Relaxed structures from a DFT study of Ni(acac)2 adsorbed on Ni/Si-terminated NiSi(111) precovered with 5.2 Cl per nm²

They can include metastable forms and reference structures, such as a clean host or a free molecule. Learned potentials proposed many of the starting structures, and made any amorphous part.

A slab (C10Cl8H14Ni57O4Si64, net moment 0.2 μB), relaxed in rev-vdW-DF2 with the first 68 atoms held:
157
Lattice="12.7812 0 0 -2.3901 12.0786 0 0 0 27.5" pbc="T T F"
Si 12.391 1.375 6
Si 5.402 4.395 6
Si 11.196 7.415 6
Si 4.207 10.434 6
Ni 7.761 0.351 6.214
Ni 0.773 3.371 6.214
Ni 6.566 6.391 6.214
Ni -0.422 9.41 6.214
Si 2.795 2.331 6.349
Si 8.588 5.351 6.349
Si 1.6 8.37 6.349
Si 7.393 11.39 6.349
Si 8.068 2.721 6.425
Si 1.08 5.741 6.425
Si 6.873 8.76 6.425
Si -0.115 11.78 6.425
Ni 10.09 1.681 6.56
Ni 3.102 4.701 6.56
Ni 8.895 7.72 6.56
Ni 1.907 10.74 6.56
Si 5.46 0.657 6.774
Si 11.253 3.677 6.774
Si 4.265 6.697 6.774
Si 10.058 9.716 6.774
Ni 4.741 2.824 7.511
Ni 10.534 5.844 7.511
Ni 3.546 8.863 7.511
Ni 9.339 11.883 7.511
Ni 1.213 1.257 7.78
Ni 7.006 4.277 7.78
Ni 0.018 7.296 7.78
Ni 5.811 10.316 7.78
Si 7.483 0.404 8.517
Si 0.494 3.424 8.517
Si 6.288 6.444 8.517
Si -0.7 9.463 8.517
Ni 8.646 2.4 8.731
Ni 1.658 5.42 8.731
Ni 7.451 8.439 8.731
Ni 0.463 11.459 8.731
Si 10.668 1.36 8.866
Si 3.16 1.75 8.942
Si 3.68 4.38 8.866
Si 8.953 4.77 8.942
Si 9.473 7.399 8.866
Si 1.965 7.789 8.942
Si 2.485 10.419 8.866
Si 7.758 10.809 8.942
Ni 5.182 0.71 9.077
Ni 10.975 3.73 9.077
Ni 3.987 6.749 9.077
Ni 9.78 9.769 9.077
Si 6.345 2.706 9.291
Si -0.643 5.725 9.291
Si 5.15 8.745 9.291
Si -1.838 11.765 9.291
Ni -0.166 1.853 10.028
Ni 5.627 4.873 10.028
Ni -1.362 7.892 10.028
Ni 4.432 10.912 10.028
Ni 9.087 0.286 10.296
Ni 2.099 3.306 10.296
Ni 7.892 6.325 10.296
Ni 0.904 9.345 10.296
Si 8.368 2.453 11.033
Si 1.38 5.472 11.033
Si 7.173 8.492 11.033
Si 0.185 11.512 11.033
Ni 3.73 1.449 11.242
Ni 9.524 4.469 11.245
Ni 2.537 7.487 11.242
Ni 8.327 10.51 11.245
Si 5.753 0.373 11.427
Si 11.033 0.794 11.447
Si 11.549 3.393 11.428
Si 4.043 3.815 11.449
Si 4.56 6.412 11.43
Si 9.838 6.83 11.443
Si 10.348 9.433 11.425
Si 2.849 9.853 11.449
Ni 6.053 2.717 11.535
Ni -0.931 5.735 11.536
Ni 4.859 8.756 11.536
Ni -2.129 11.775 11.536
Si 1.44 1.707 11.76
Si 7.232 4.728 11.764
Si 0.249 7.744 11.759
Si 6.037 10.767 11.763
Ni 7.634 0.912 12.711
Ni 0.649 3.929 12.719
Ni 6.44 6.951 12.72
Ni -0.543 9.966 12.704
Ni 9.959 2.345 12.84
Ni 2.972 5.366 12.848
Ni 8.755 8.377 12.832
Ni 1.776 11.407 12.841
Ni 11.557 0.404 13.635
Si 3.393 1.369 13.626
Ni 4.572 3.436 13.635
Si 9.181 4.385 13.63
Ni 10.362 6.445 13.629
Si 2.201 7.412 13.629
Ni 3.375 9.478 13.638
Si 7.976 10.42 13.632
Si -1.536 11.621 13.849
Ni 1.079 1.723 13.936
Si 6.64 2.566 13.85
Ni 6.87 4.748 13.939
Si -0.349 5.581 13.859
Ni -0.111 7.762 13.933
Si 5.446 8.609 13.853
Ni 5.667 10.792 13.937
Si 11.82 2.706 14.118
Si 4.83 5.737 14.13
Si 10.628 8.743 14.085
Si 3.627 11.778 14.136
Si 9.369 0.617 14.268
Si 2.387 3.629 14.273
Si 8.178 6.655 14.282
Si 1.187 9.68 14.272
Cl 5.689 0.347 16.128
Cl 11.515 3.354 16.121
Cl 4.533 6.387 16.128
Cl 10.303 9.417 16.059
Cl 9.088 0.949 16.309
Cl 2.16 3.875 16.336
Cl 7.964 6.938 16.332
Cl 0.911 9.946 16.313
H 1.665 0.52 17.422
H 1.857 7.262 17.471
H 6.602 10.073 17.997
H 9.294 4.683 18.071
H 0.434 1.574 18.181
C 1.076 0.698 18.337
H 11.158 0.439 18.434
C 1.628 6.982 18.512
H -0.184 4.967 18.575
C -2.113 11.542 18.649
C -0.658 5.935 18.728
H 2 5.965 18.685
C 0.145 7.083 18.731
C 9.268 11.576 18.65
C 10.742 5.985 18.947
O -0.294 8.279 18.896
C 8.489 10.443 18.919
O -1.407 10.493 18.881
C 6.987 10.517 18.93
H 10.54 3.829 19.027
C 9.916 4.729 18.98
Ni 10.727 8.778 19.033
H 6.626 11.549 18.999
H 1.793 0.897 19.146
O 10.072 7.066 19.128
O 8.962 9.27 19.143
H 2.153 7.695 19.162
H 9.234 4.758 19.841
H 6.593 9.921 19.764

A slab (Cl8Ni56Si64), relaxed in rev-vdW-DF2 with the first 68 atoms held:
128
Lattice="12.7812 0 0 -2.3901 12.0786 0 0 0 27.5" pbc="T T F"
Si 12.391 1.375 6
Si 5.402 4.395 6
Si 11.195 7.415 6
Si 4.207 10.434 6
Ni 7.761 0.351 6.214
Ni 0.773 3.371 6.214
Ni 6.566 6.391 6.214
Ni -0.422 9.41 6.214
Si 2.795 2.331 6.349
Si 8.588 5.351 6.349
Si 1.6 8.37 6.349
Si 7.393 11.39 6.349
Si 8.068 2.721 6.425
Si 1.08 5.741 6.425
Si 6.873 8.76 6.425
Si -0.115 11.78 6.425
Ni 10.09 1.681 6.56
Ni 3.102 4.701 6.56
Ni 8.895 7.721 6.56
Ni 1.907 10.74 6.56
Si 5.46 0.657 6.774
Si 11.253 3.677 6.774
Si 4.265 6.697 6.774
Si 10.058 9.716 6.774
Ni 4.741 2.824 7.511
Ni 10.534 5.844 7.511
Ni 3.546 8.863 7.511
Ni 9.339 11.883 7.511
Ni 1.213 1.257 7.78
Ni 7.007 4.277 7.78
Ni 0.018 7.296 7.78
Ni 5.811 10.316 7.78
Si 7.483 0.404 8.517
Si 0.494 3.424 8.517
Si 6.288 6.443 8.517
Si -0.701 9.463 8.517
Ni 8.646 2.4 8.731
Ni 1.658 5.42 8.731
Ni 7.451 8.439 8.731
Ni 0.463 11.459 8.731
Si 10.668 1.36 8.866
Si 3.16 1.75 8.942
Si 3.68 4.379 8.866
Si 8.953 4.77 8.942
Si 9.473 7.399 8.866
Si 1.965 7.789 8.942
Si 2.485 10.419 8.866
Si 7.758 10.809 8.942
Ni 5.182 0.71 9.077
Ni 10.975 3.73 9.077
Ni 3.987 6.749 9.077
Ni 9.78 9.769 9.077
Si 6.345 2.706 9.291
Si -0.643 5.725 9.291
Si 5.15 8.745 9.291
Si -1.838 11.765 9.291
Ni -0.167 1.853 10.028
Ni 5.627 4.873 10.028
Ni -1.362 7.892 10.028
Ni 4.432 10.912 10.028
Ni 9.087 0.286 10.296
Ni 2.099 3.305 10.296
Ni 7.892 6.325 10.296
Ni 0.903 9.345 10.296
Si 8.368 2.453 11.033
Si 1.38 5.472 11.033
Si 7.173 8.492 11.033
Si 0.185 11.512 11.033
Ni 9.531 4.461 11.204
Ni 8.344 10.496 11.188
Ni 3.739 1.443 11.267
Ni 2.552 7.502 11.268
Si 5.771 0.396 11.418
Si 11.536 3.384 11.411
Si 4.042 3.815 11.403
Si 4.58 6.444 11.406
Si 9.823 6.839 11.443
Si 10.349 9.435 11.428
Si 2.853 9.867 11.398
Si 11.029 0.779 11.476
Ni -2.129 11.784 11.541
Ni 6.091 2.752 11.581
Ni -0.935 5.759 11.562
Ni 4.899 8.801 11.588
Si 1.428 1.726 11.802
Si 7.233 4.759 11.768
Si 0.25 7.753 11.757
Si 6.059 10.796 11.769
Ni 0.696 3.918 12.535
Ni -0.562 9.948 12.727
Ni 7.618 0.922 12.781
Ni 9.933 2.345 12.844
Ni 2.974 5.349 12.828
Ni 6.417 6.965 12.774
Ni 1.77 11.381 12.843
Ni 8.747 8.392 12.853
Si 8.112 10.507 13.537
Si 3.414 1.335 13.648
Ni 4.491 3.423 13.577
Si 9.244 4.431 13.555
Ni 10.324 6.485 13.633
Si 2.205 7.367 13.639
Ni 3.284 9.458 13.569
Ni 11.591 0.507 13.684
Si -1.524 11.648 13.85
Ni 6.847 4.641 13.918
Ni -0.135 7.599 13.924
Ni 5.681 10.679 13.918
Ni 1.084 1.763 14.022
Si 6.363 2.338 14.01
Si 11.871 2.873 14.021
Si -0.563 5.346 13.951
Si 5.148 8.371 14.01
Si 10.641 8.748 14.118
Si 2.337 3.609 14.216
Si 4.804 5.726 14.167
Si 3.628 11.75 14.163
Si 9.363 0.564 14.279
Si 8.14 6.61 14.283
Si 1.13 9.591 14.256
Cl 7.048 3.277 15.88
Cl 5.871 9.324 15.862
Cl 10.31 9.42 16.092
Cl 5.795 0.002 16.237
Cl 4.444 5.93 16.246
Cl 9.391 0.816 16.344
Cl 0.909 9.782 16.309
Cl 8.059 6.766 16.352
